Relaxed structures from a DFT study of randomly placed I atoms on Mo sites in Mo (Im-3m); 6.0 per 100 lattice sites

They can include metastable forms, forms that only their symmetry keeps from distorting, and reference structures, such as a clean host or a free molecule. Many lattices were held, and may come from another functional. Learned potentials proposed many of the starting structures, and made any amorphous part.

A periodic cell (12 I and 188 Mo atoms), relaxed in PBEsol with the lattice free:
200
Lattice="-3.1474 -6.2866 -12.5784 3.1409 -12.5602 6.2844 -14.1403 -1.5725 4.7115" pbc="T T T"
Mo -4.72 -7.803 -11.007
Mo -6.311 -9.41 -9.407
Mo -3.127 -9.413 -9.391
Mo -6.265 -6.318 -9.391
Mo -3.124 -6.302 -9.427
Mo -10.986 -7.852 -7.867
Mo -1.582 -7.856 -7.854
Mo -4.721 -7.844 -7.858
Mo -4.715 -4.775 -7.856
Mo -1.546 -14.109 -7.829
Mo -4.711 -10.969 -7.777
Mo -1.565 -10.997 -7.842
Mo -7.867 -10.927 -7.849
Mo -7.859 -7.857 -7.849
Mo -14.127 -7.808 -7.85
Mo -6.291 -15.703 -6.297
Mo -12.563 -12.598 -6.254
Mo -9.45 -12.542 -6.263
Mo -6.273 -12.533 -6.258
Mo -3.136 -12.54 -6.293
Mo -15.742 -9.386 -6.257
Mo -12.54 -9.416 -6.261
Mo -9.424 -9.424 -6.29
Mo -6.297 -9.414 -6.281
Mo -3.139 -9.418 -6.267
Mo -12.601 -6.311 -6.322
Mo -9.414 -6.319 -6.295
Mo -6.277 -6.311 -6.276
Mo -3.145 -6.306 -6.302
Mo -3.121 -15.688 -6.244
Mo -1.563 -14.122 -4.791
Mo -1.586 -4.714 -4.81
Mo -7.913 -17.285 -4.708
I -4.75 -17.294 -4.725
Mo -1.506 -17.3 -4.724
Mo -14.139 -14.126 -4.715
Mo -11.009 -14.116 -4.711
Mo -7.881 -14.129 -4.664
Mo -4.734 -14.064 -4.718
Mo -14.125 -10.995 -4.658
Mo -10.995 -11.001 -4.729
Mo -7.852 -10.985 -4.711
Mo -4.718 -10.993 -4.722
Mo -1.584 -10.985 -4.736
Mo -14.144 -7.851 -4.713
Mo -11.006 -7.926 -4.75
Mo -7.848 -7.854 -4.738
Mo -4.72 -7.859 -4.728
Mo -1.578 -7.859 -4.737
Mo -7.791 -4.715 -4.731
Mo -4.725 -4.725 -4.72
Mo -9.438 -18.843 -3.155
Mo 0.031 -15.757 -3.188
Mo -3.189 -15.745 -3.194
Mo -3.199 -12.519 -3.195
Mo 0.007 -12.55 -3.237
Mo -9.432 -9.449 -3.205
Mo -6.278 -9.424 -3.162
Mo -15.711 -6.31 -3.151
Mo -9.407 -6.3 -3.185
Mo -6.282 -6.295 -3.156
Mo -3.177 -6.317 -3.183
Mo -3.169 -3.128 -3.165
Mo -6.319 -18.878 -3.126
Mo -12.565 -15.69 -3.137
Mo -9.445 -15.711 -3.144
Mo -6.321 -15.674 -3.132
Mo -12.569 -12.561 -3.136
Mo -9.437 -12.58 -3.147
Mo -6.307 -12.548 -3.147
Mo -12.583 -9.425 -3.131
Mo -3.143 -9.423 -3.148
Mo -12.593 -6.323 -3.135
Mo -6.283 -3.137 -3.147
I -1.7 -14.244 -1.707
Mo -7.798 -7.864 -1.658
Mo -14.134 -20.39 -1.57
Mo -14.129 -17.267 -1.582
Mo -11.002 -17.279 -1.573
Mo -7.869 -17.279 -1.638
Mo -11 -14.155 -1.589
Mo -14.128 -14.13 -1.591
Mo -7.852 -14.142 -1.591
Mo -4.791 -14.137 -1.566
Mo -14.149 -11 -1.589
Mo -11.024 -11.043 -1.614
Mo -7.837 -11.035 -1.6
Mo -4.733 -10.992 -1.594
Mo -1.596 -10.913 -1.599
Mo -14.151 -7.864 -1.602
Mo -11.054 -7.86 -1.649
Mo -4.711 -7.856 -1.587
Mo -1.579 -7.89 -1.595
Mo -14.134 -4.726 -1.59
Mo -7.829 -4.679 -1.595
Mo -4.773 -4.709 -1.582
I -1.577 -4.718 -1.628
Mo -1.574 -1.516 -1.558
Mo -4.729 -17.3 -1.516
Mo -11.012 -4.694 -1.529
Mo -0.011 -9.363 -0.09
Mo -12.591 -18.843 -0.01
Mo 0 -15.79 -0.008
Mo -12.569 -15.709 -0.019
Mo -9.459 -15.672 -0.046
Mo -6.284 -15.678 -0.021
Mo -3.178 -15.745 0.027
Mo -12.595 -12.581 -0.012
Mo -9.453 -12.628 -0.012
Mo -6.296 -12.565 -0.01
Mo -3.242 -12.547 0.006
I -9.422 -9.472 -0.011
Mo -12.634 -9.439 -0.009
Mo -6.24 -9.439 -0.02
Mo -3.163 -9.436 -0.015
Mo -3.209 -6.355 -0.015
Mo -12.644 -6.29 -0.018
I -9.398 -6.257 0
Mo -6.259 -6.28 -0.022
Mo 0.058 -6.335 -0.001
Mo -9.422 -3.062 -0.01
Mo -6.303 -3.127 -0.011
Mo -3.196 -3.097 -0.001
Mo -0.006 -3.063 0
I 0.075 -12.498 0.087
Mo -11.001 -14.137 1.547
Mo -14.138 -10.996 1.549
Mo -14.134 -7.883 1.534
Mo -4.715 -7.855 1.504
Mo -1.591 -7.884 1.545
Mo -14.13 -4.709 1.533
Mo -11.002 -4.68 1.51
Mo -11.06 -17.269 1.561
I -7.876 -17.267 1.565
Mo 1.609 -14.163 1.602
Mo -7.849 -14.094 1.552
Mo -4.723 -14.137 1.58
Mo -1.59 -14.148 1.646
Mo -11.026 -11.035 1.57
Mo -7.821 -11.027 1.59
Mo -4.716 -11.01 1.552
Mo -1.634 -10.967 1.596
Mo 1.566 -10.954 1.589
Mo -11.045 -7.861 1.625
Mo -7.798 -7.86 1.641
Mo -7.824 -4.69 1.598
Mo -4.771 -4.692 1.572
I -1.594 -4.727 1.626
Mo -7.848 -1.577 1.581
Mo -4.718 -1.626 1.577
Mo -12.483 -15.713 3.121
Mo -6.266 -15.673 3.148
Mo -9.421 -12.566 3.08
Mo -6.283 -12.571 3.13
Mo -3.166 -12.576 3.134
Mo -12.535 -12.534 3.095
Mo -12.563 -9.42 3.127
Mo -6.31 -9.446 3.135
Mo -3.202 -9.447 3.103
Mo -12.519 -6.316 3.124
Mo -6.3 -6.266 3.113
Mo -12.615 -3.117 3.117
Mo -9.404 -3.095 3.113
Mo -6.298 -3.131 3.148
Mo -9.443 -15.698 3.156
Mo -0.016 -12.637 3.209
Mo -9.438 -9.439 3.183
I 0.026 -9.4 3.151
Mo -9.416 -6.285 3.175
Mo -3.156 -6.286 3.157
Mo 0.039 -6.221 3.173
Mo -10.952 -14.163 4.674
Mo -1.587 -14.151 4.738
Mo -7.829 -14.145 4.673
Mo -4.697 -14.126 4.71
Mo -4.722 -11.055 4.699
Mo -11.009 -10.975 4.688
Mo -7.827 -10.977 4.692
Mo -1.589 -11.015 4.68
Mo 1.595 -11.003 4.749
Mo -10.979 -7.912 4.726
Mo -7.89 -7.849 4.723
I -4.709 -7.837 4.736
Mo -1.519 -7.825 4.744
I -11.003 -4.669 4.704
Mo -7.794 -4.702 4.727
Mo -3.174 -12.589 6.249
Mo -9.432 -15.755 6.281
I -9.412 -12.566 6.284
Mo -6.244 -12.576 6.28
Mo 0.007 -12.558 6.272
Mo -12.541 -9.392 6.268
Mo -9.418 -9.371 6.288
Mo -6.315 -9.443 6.322
Mo -12.515 -6.278 6.315
Mo -11.006 -14.147 7.871
Mo -7.831 -14.132 7.889
Mo -10.924 -10.961 7.896
Mo -7.82 -10.945 7.88
Mo -9.421 -12.563 9.497

A periodic cell (12 I and 188 Mo atoms), relaxed in PBEsol with the lattice free:
200
Lattice="0.0013 -6.2785 -12.5827 -12.5748 -6.2932 3.1543 -6.2768 12.5706 -6.2975" pbc="T T T"
Mo -6.252 6.284 -18.777
Mo -7.761 4.741 -17.3
Mo -15.727 -0.008 -15.668
I -12.556 -0.011 -15.661
Mo -9.354 -0.006 -15.716
Mo -6.283 0.031 -15.72
Mo -9.373 3.094 -15.69
Mo -6.256 3.148 -15.712
Mo -12.575 3.189 -15.687
Mo -6.271 6.288 -15.713
Mo -4.719 -1.482 -14.156
Mo -4.71 1.583 -14.151
Mo -7.832 4.716 -14.155
Mo -17.278 -1.583 -14.127
Mo -14.17 -1.599 -14.104
Mo -10.978 -1.57 -14.095
Mo -7.855 -1.537 -14.145
Mo -17.281 1.576 -14.055
Mo -14.139 1.598 -14.115
Mo -10.969 1.59 -14.101
Mo -7.834 1.579 -14.14
Mo -10.984 4.721 -14.08
Mo -15.717 -6.253 -12.559
I -6.573 -6.264 -12.587
Mo -3.063 -6.252 -12.563
Mo -15.704 -3.141 -12.581
Mo -12.564 -3.141 -12.563
Mo -9.447 -3.103 -12.565
Mo -6.319 -3.018 -12.562
Mo -15.703 -0.01 -12.557
Mo -9.418 0.009 -12.57
Mo -6.284 0.029 -12.571
Mo -3.136 0.031 -12.581
Mo -12.562 3.147 -12.564
Mo -9.41 3.142 -12.567
Mo -6.288 3.137 -12.593
Mo -15.691 3.155 -12.569
Mo -9.413 6.277 -12.584
Mo -6.31 6.252 -12.621
Mo -9.543 -6.255 -12.484
Mo -12.621 -6.246 -12.531
Mo -3.084 -3.065 -12.545
Mo -12.57 0.004 -12.492
Mo -17.282 1.563 -11.068
Mo -4.702 4.63 -11.09
Mo -14.156 -7.832 -10.982
Mo -7.96 -7.844 -10.959
Mo -14.15 -4.705 -11.002
Mo -11.039 -4.684 -10.982
Mo -1.57 -4.687 -10.979
Mo -17.272 -1.583 -11.01
Mo -14.146 -1.578 -10.989
Mo -10.997 -1.567 -10.986
Mo -1.572 -1.551 -11
Mo -7.86 -1.547 -11.011
Mo -4.705 -1.54 -10.998
Mo -14.125 1.572 -11.001
Mo -10.976 1.573 -10.998
Mo -7.848 1.571 -11.016
Mo -4.712 1.575 -11.02
Mo -14.136 4.702 -11.019
Mo -10.992 4.686 -11.033
Mo -7.851 4.693 -11.019
Mo -7.894 7.814 -11.05
I -4.581 -7.902 -10.912
Mo -11.025 -7.762 -10.895
Mo -7.956 -4.645 -10.939
Mo -4.744 -4.625 -10.93
Mo -15.671 -0.036 -9.474
Mo -3.15 -0.007 -9.46
Mo -9.422 3.131 -9.45
Mo -6.305 3.104 -9.465
Mo -15.671 3.152 -9.475
Mo -9.415 6.218 -9.46
Mo -12.557 6.264 -9.527
Mo -6.306 6.276 -9.46
Mo -12.588 -9.38 -9.352
Mo -9.389 -9.38 -9.357
Mo -12.586 -6.251 -9.405
Mo -9.447 -6.256 -9.379
Mo -3.085 -6.239 -9.374
Mo -15.709 -3.153 -9.448
Mo -12.577 -3.134 -9.421
Mo -9.44 -3.129 -9.431
Mo -6.299 -3.108 -9.42
Mo -3.155 -3.133 -9.448
Mo -12.561 -0.01 -9.438
Mo -9.43 0.005 -9.433
Mo -6.292 -0.002 -9.443
Mo -12.549 3.125 -9.45
Mo -6.203 9.345 -9.426
Mo -6.303 -6.263 -9.329
Mo -14.154 -4.721 -7.86
Mo -11.007 -4.701 -7.861
Mo -4.72 -4.711 -7.866
Mo -1.57 -4.716 -7.875
Mo -14.127 -1.585 -7.866
Mo -11.005 -1.573 -7.88
Mo -7.854 -1.583 -7.888
Mo -4.721 -1.567 -7.888
Mo -1.566 -1.572 -7.893
I -17.253 1.528 -7.905
Mo -4.699 1.498 -7.885
Mo -14.076 1.553 -7.852
Mo -10.999 1.558 -7.892
Mo -7.849 1.574 -7.891
Mo -17.25 4.726 -7.914
Mo -14.168 4.676 -7.904
Mo -10.95 4.657 -7.914
Mo -7.898 4.71 -7.871
I -4.708 4.732 -7.895
Mo -10.982 7.819 -7.88
Mo -11.015 -7.835 -7.823
Mo -7.866 -7.847 -7.827
Mo -7.861 -4.714 -7.849
Mo -7.821 7.828 -7.838
Mo -3.165 -3.156 -6.395
Mo -9.423 0 -6.372
I -12.543 6.231 -6.369
Mo -12.586 -9.419 -6.276
Mo -12.572 -6.272 -6.279
Mo -9.421 -6.292 -6.279
Mo -6.274 -6.269 -6.279
Mo -15.678 -3.182 -6.307
Mo -9.432 -3.158 -6.295
Mo -12.561 -3.142 -6.297
Mo -6.288 -3.143 -6.304
Mo -15.648 -0.011 -6.291
Mo -12.561 -0.002 -6.312
Mo -6.28 -0.02 -6.326
Mo -3.143 -0.013 -6.336
Mo -15.682 3.14 -6.272
Mo -12.553 3.081 -6.287
Mo -9.418 3.137 -6.293
Mo -6.29 3.132 -6.31
Mo -3.118 3.128 -6.298
Mo -15.691 6.267 -6.289
Mo -9.367 6.27 -6.289
Mo -6.304 6.305 -6.263
Mo -6.263 9.421 -6.266
Mo -9.359 9.361 -6.231
Mo -11.003 -4.736 -4.757
Mo -4.726 -4.748 -4.756
Mo -11.017 -1.59 -4.83
Mo -7.81 -1.585 -4.784
Mo -4.715 -1.569 -4.772
Mo -1.601 -1.606 -4.806
Mo -11.008 1.594 -4.782
Mo -7.808 1.628 -4.784
Mo -4.724 1.591 -4.822
Mo -1.621 1.587 -4.784
Mo -10.997 -7.862 -4.724
Mo -14.143 -4.714 -4.738
Mo -7.874 -4.724 -4.739
Mo -14.08 -1.575 -4.721
Mo -14.132 1.548 -4.7
Mo -17.288 4.613 -4.694
Mo -14.199 4.636 -4.716
Mo -10.917 4.677 -4.721
Mo -7.817 4.715 -4.723
Mo -4.688 4.725 -4.659
Mo -10.952 7.835 -4.696
Mo -14.119 7.89 -4.728
Mo -7.814 7.854 -4.707
Mo -4.704 7.866 -4.701
Mo -17.253 1.611 -4.618
I -9.339 0.082 -3.278
Mo -12.578 -9.433 -3.18
Mo -12.588 -6.313 -3.221
Mo -9.422 -6.313 -3.17
Mo -9.418 -3.266 -3.161
Mo -12.599 -3.208 -3.186
Mo -6.351 -3.165 -3.173
Mo -12.628 0.017 -3.16
Mo -6.203 0.011 -3.246
Mo -3.203 0.071 -3.216
Mo -9.436 3.211 -3.153
Mo -6.302 3.205 -3.186
Mo -3.105 3.19 -3.187
I -3.158 -3.149 -3.124
Mo -15.697 0.028 -3.108
Mo -12.58 3.099 -3.147
Mo -15.701 3.152 -3.128
Mo -11.004 -4.82 -1.674
Mo -7.86 -4.73 -1.594
Mo -14.184 -1.56 -1.571
Mo -7.864 -1.642 -1.639
Mo -4.77 -1.645 -1.617
Mo -14.153 1.562 -1.55
Mo -11.027 1.664 -1.553
Mo -7.94 1.66 -1.585
I -4.617 1.712 -1.614
I -11.105 -1.702 -1.495
Mo -1.589 -1.627 -1.529
Mo -1.58 1.548 -1.522
I -12.712 -6.44 -0.065
Mo -9.381 -3.167 0.027
Mo -6.276 -3.162 -0.005
Mo -12.637 -3.09 0.067
I -10.92 -4.605 1.684

A periodic cell (12 I and 188 Mo atoms), relaxed in PBEsol with the lattice free:
200
Lattice="-0.0143 12.5781 6.2891 0.0073 6.2857 -12.5711 -15.7335 0.0106 0.0144" pbc="T T T"
Mo -14.108 7.817 -11.041
Mo -10.974 7.847 -10.991
Mo -4.734 7.801 -11.005
Mo -1.588 7.812 -11.044
Mo -7.865 7.853 -11.005
Mo -6.308 6.281 -9.478
I -15.6 9.356 -9.499
Mo -15.721 6.246 -9.406
Mo -12.572 6.285 -9.416
Mo -9.448 6.285 -9.423
Mo -3.148 6.281 -9.425
Mo -12.486 9.419 -9.418
Mo -9.439 9.42 -9.416
Mo -6.327 9.409 -9.397
Mo -3.255 9.371 -9.426
Mo -12.547 12.59 -9.393
Mo -9.439 12.579 -9.413
Mo -6.343 12.614 -9.386
Mo -14.176 4.72 -7.86
Mo -10.995 4.749 -7.862
Mo -7.88 4.7 -7.885
Mo -4.701 4.693 -7.867
Mo -1.572 4.708 -7.853
Mo -10.987 7.867 -7.857
Mo -7.889 7.89 -7.877
Mo -4.713 7.858 -7.862
Mo -14.012 10.967 -7.875
Mo -10.967 10.986 -7.853
Mo -7.869 11.016 -7.856
Mo -10.963 14.136 -7.879
Mo -14.105 14.228 -7.929
Mo -7.86 14.157 -7.86
Mo -4.76 14.181 -7.851
Mo -1.592 14.244 -7.929
Mo -14.099 7.809 -7.825
Mo -1.578 7.776 -7.833
Mo -4.818 11.022 -7.753
I -1.866 11.015 -7.846
Mo -9.379 3.14 -6.259
Mo -0.056 3.135 -6.269
Mo -15.723 6.271 -6.266
Mo -9.497 6.288 -6.278
I -6.326 6.291 -6.278
Mo -3.066 6.271 -6.312
Mo -12.572 6.358 -6.266
Mo -12.55 9.416 -6.26
Mo -9.442 9.434 -6.274
Mo -6.334 9.486 -6.252
Mo -12.491 12.49 -6.301
I -15.441 12.577 -6.315
Mo -9.438 12.576 -6.34
Mo -6.335 12.581 -6.263
I -12.56 15.745 -6.294
Mo -9.386 15.738 -6.276
Mo -6.327 15.727 -6.275
Mo -3.216 15.79 -6.305
Mo -0.088 15.822 -6.298
Mo -6.315 18.838 -6.275
Mo -0.008 9.344 -6.208
Mo -3.226 9.361 -6.213
Mo -3.288 12.614 -6.239
Mo -4.702 4.684 -4.771
Mo -10.988 4.731 -4.685
Mo -7.89 4.695 -4.674
Mo -1.567 4.713 -4.714
Mo -14.194 4.753 -4.69
Mo -1.564 7.835 -4.7
Mo -14.174 7.871 -4.704
Mo -11.022 7.861 -4.706
Mo -7.907 7.873 -4.675
Mo -4.708 7.866 -4.74
Mo -11.006 10.962 -4.716
Mo -7.859 10.997 -4.719
Mo -4.75 11.006 -4.685
Mo -14.078 14.174 -4.67
Mo -11.012 14.155 -4.708
Mo -7.843 14.176 -4.73
Mo -4.805 14.166 -4.701
Mo -14.175 17.313 -4.693
Mo -10.985 17.329 -4.687
Mo -7.868 17.305 -4.711
Mo -4.742 17.308 -4.717
Mo -1.6 17.347 -4.711
Mo -14.104 10.944 -4.632
Mo -1.568 10.93 -4.639
I -1.683 14.205 -4.62
Mo -6.318 3.108 -3.166
Mo -3.116 3.107 -3.181
Mo -15.713 6.291 -3.151
Mo -12.584 6.295 -3.187
Mo -3.078 6.291 -3.211
Mo -3.108 9.462 -3.161
Mo -12.578 3.143 -3.086
Mo -9.437 3.146 -3.124
Mo -15.73 3.154 -3.126
Mo -9.466 6.294 -3.138
Mo -6.37 6.278 -3.121
Mo -15.719 9.429 -3.109
Mo -12.584 9.43 -3.128
Mo -9.458 9.378 -3.126
Mo -6.317 9.463 -3.138
Mo -12.633 12.568 -3.118
I -9.47 12.612 -3.13
Mo -6.28 12.583 -3.123
Mo -3.214 12.557 -3.071
Mo -12.591 15.742 -3.117
Mo -6.312 15.732 -3.128
Mo -15.725 15.776 -3.084
Mo -9.442 15.788 -3.124
Mo -3.208 15.771 -3.09
Mo -15.718 12.569 -3.03
Mo -4.719 1.498 -1.57
Mo -14.167 1.568 -1.574
Mo -10.994 1.567 -1.565
Mo -7.87 1.572 -1.561
Mo -1.567 1.57 -1.584
I -4.701 4.647 -1.623
Mo -14.176 4.703 -1.589
Mo -10.982 4.693 -1.578
Mo -7.923 4.715 -1.571
Mo -1.519 4.712 -1.599
Mo -14.184 7.908 -1.584
Mo -10.984 7.879 -1.582
I -4.724 7.907 -1.555
Mo -1.519 7.871 -1.57
Mo -4.726 11.072 -1.551
Mo -14.192 14.141 -1.564
Mo -4.73 14.139 -1.55
Mo -7.924 7.87 -1.543
Mo -14.185 11.022 -1.543
Mo -11.044 10.999 -1.528
Mo -7.859 10.99 -1.523
Mo -1.582 11.005 -1.543
Mo -1.59 14.144 -1.517
Mo -11.014 14.162 -1.534
Mo -7.85 14.161 -1.534
Mo -15.719 3.147 -0.055
Mo -15.73 0.021 -0.004
Mo -9.439 0.013 0.011
Mo -3.143 0.004 0.001
Mo -12.577 0.052 0.007
Mo -12.568 3.07 -0.01
Mo -9.451 3.133 0.015
Mo -6.363 3.073 -0.004
Mo -3.095 3.071 0.009
I -12.588 6.291 0.014
Mo -9.424 6.299 0.015
Mo -3.025 6.34 0.042
Mo -0.018 6.307 -0.023
Mo -6.423 6.355 0.045
Mo -9.456 9.447 0.02
Mo -15.736 9.461 0.017
Mo -12.585 9.519 0.009
Mo -6.352 9.494 0.039
Mo -3.129 9.49 0.034
Mo -12.599 12.525 0.026
Mo -6.308 12.596 0.028
Mo -3.156 12.588 0.031
Mo -0.009 12.571 0.016
I -12.588 15.713 0.026
Mo -6.317 15.651 0.003
Mo -3.162 15.716 0.007
Mo -9.445 12.57 0.089
Mo -14.122 4.724 1.538
Mo -1.495 4.74 1.483
Mo -10.967 4.698 1.591
Mo -7.917 4.714 1.582
I -4.733 4.735 1.592
Mo -14.206 7.894 1.595
Mo -10.992 7.903 1.593
Mo -7.883 7.877 1.592
Mo -4.736 7.95 1.635
Mo -1.579 7.899 1.564
Mo -14.186 11.026 1.587
Mo -11.005 11.022 1.594
Mo -7.878 11.013 1.601
Mo -4.737 11.03 1.583
Mo -1.585 11.02 1.578
Mo -14.198 14.14 1.612
Mo -10.989 14.134 1.628
Mo -7.869 14.132 1.6
Mo -4.731 14.137 1.577
Mo -1.599 14.141 1.565
Mo -15.734 6.395 3.083
Mo -3.212 6.399 3.116
Mo -9.452 9.447 3.147
Mo -15.739 9.484 3.132
Mo -12.588 9.464 3.09
Mo -6.324 12.578 3.149
Mo -3.15 12.577 3.146
Mo -6.313 9.464 3.17
Mo -3.142 9.469 3.158
Mo -15.739 12.6 3.154
Mo -12.6 12.587 3.158
Mo -9.462 12.592 3.161
Mo -10.985 11.039 4.686
Mo -7.861 11.017 4.728
Mo -4.736 11.019 4.723
Mo -1.605 11.039 4.702
Mo -14.208 11.056 4.694
